DFT results

Formula & Symmetry & Case & Method & Calculated Eg [eV] & experimental value \\
\hline
β-cristobalite SiO2 & I-42d & +2% biaxial strain in the (001) plane & DFT-PBEsol & 5.69 & unstrained SiO2 (quartz, P3121): band gap = 9.0 eV (approximate) \\